Compound	Space group	Case	Functional	Theoretical band gap [eV]
B₂NAs	C2, #5	-	HSE06@PBE	2.4
YCuMoWO₈	P1, #1	-	GW (G0W0@r2SCAN)	1.7
ScPdGa	Pnma, #62	-	r2SCAN	0.0
TiMoPd	P4/nmm, #129	-	LDA	0.0
Zn5S2SeTe2	I-4m2	(100) surface, 8.1 Å film	HISS	2.7
YRu₂GeSi	I4mm, #107	(1 0 0) slab, 6.2 Å film	optB88-vdW	0.0
Hf₅Ru₄In	P4/mmm, #123	-	r2SCAN+SOC	0.0
Sc₂Te₃	R3̄c, #167	(0001) slab, 13.2 Å film	PBEsol	0.3